Calculated properties

Task: estimate the DFT-r2SCAN result for the 193Ir Mössbauer spectrum of Ni7Ir in Fm-3m.
Answer: isomer shift against Ir metal (Ir) 1.18 mm/s and quadrupole splitting (Ir) 0.00 mm/s

Q: What does DFT-r2SCAN give for the 193Ir Mössbauer spectrum of Mg$_8$IrPd$_2$ in Immm, #71?
A: The isomer shift against Ir metal (Ir) is 0.36 mm/s.

Task: estimate the DFT-r2SCAN result for the 193Ir Mössbauer spectrum of Hf2Ir3Si in R-3m.
Answer: isomer shift against Ir metal (Ir) 0.52 mm/s

Task: estimate the DFT-r2SCAN result for the 193Ir Mössbauer spectrum of CaNiIrSi2 in I-4m2.
Answer: isomer shift against Ir metal (Ir) 0.53 mm/s

Task: estimate the DFT-r2SCAN result for the 193Ir Mössbauer spectrum of Ca2IrPd3As4 in P-4m2.
Answer: isomer shift against Ir metal (Ir) -0.80 mm/s

Q: What does DFT-r2SCAN give for the 193Ir Mössbauer spectrum of Y$_2$IrCu in P2$_1$/m, #11?
A: The isomer shift against Ir metal (Ir) is 2.28 mm/s.

Q: What does DFT-r2SCAN give for the 193Ir Mössbauer spectrum of Rh9IrZn2 in P4/mmm?
A: The isomer shift against Ir metal (Ir) is 0.72 mm/s.

Task: estimate the r2SCAN+rVV10 result for the 193Ir Mössbauer spectrum of Tl$_3$IrF$_7$ in Cm, #8.
Answer: isomer shift against Ir metal (Ir) -1.73 mm/s

Q: What does DFT-r2SCAN give for the 193Ir Mössbauer spectrum of ScIrGa in Pnma?
A: The isomer shift against Ir metal (Ir) is 1.36 mm/s.

Q: What does DFT-r2SCAN give for the 193Ir Mössbauer spectrum of Rb$_2$LiIrF$_6$ in Fm$\bar{3}$m, #225?
A: The isomer shift against Ir metal (Ir) is -3.08 mm/s and the quadrupole splitting (Ir) is 0.00 mm/s.

Task: estimate the DFT-r2SCAN result for the 193Ir Mössbauer spectrum of NbFeIrZn in F$\bar{4}$3m, #216.
Answer: isomer shift against Ir metal (Ir) 1.04 mm/s

Q: What does DFT-r2SCAN give for the 193Ir Mössbauer spectrum of IrSb$_2$ in Pnnm, #58?
A: The isomer shift against Ir metal (Ir) is -0.27 mm/s.

Task: estimate the r2SCAN+rVV10 result for the 193Ir Mössbauer spectrum of KNa2IrCl6 in R3.
Answer: isomer shift against Ir metal (Ir) -2.10 mm/s

Task: estimate the DFT-r2SCAN result for the 193Ir Mössbauer spectrum of Ba$_6$IrAg in P$\bar{3}$1c, #163.
Answer: isomer shift against Ir metal (Ir) 3.10 mm/s

Q: What does DFT-r2SCAN give for the 193Ir Mössbauer spectrum of La4Ir3 in I-43d?
A: The isomer shift against Ir metal (Ir) is 2.91 mm/s.

Q: What does DFT-r2SCAN give for the 193Ir Mössbauer spectrum of Sc4RhIr in C2/c?
A: The isomer shift against Ir metal (Ir) is 2.77 mm/s.